Calculated properties

compound  symmetry  system  method  conductivity mass with 10²⁰ electrons per cm³ at 300 K [mₑ]  peak power factor with electrons at 300 K for 10 fs [μW/(cm K²)]  peak power factor with electrons at 300 K for 10 fs along the best axis [μW/(cm K²)]  conductivity mass with 10²⁰ holes per cm³ at 300 K [mₑ]  peak power factor with holes at 300 K for 10 fs [μW/(cm K²)]  peak power factor with holes at 300 K for 10 fs along the best axis [μW/(cm K²)]
Y3HfPt4PbBi3  P-43m  temperature: 300, doping: 20  r2SCAN with spin-orbit coupling  0.43  3.3  3.3  0.44  3.9  3.9
orthorhombic Cs2ZnSn  Cmcm, orthorhombic  temperature: 300, doping: 20  r2SCAN with spin-orbit coupling  0.82  15.4  32.8  1.61  12.9  19.9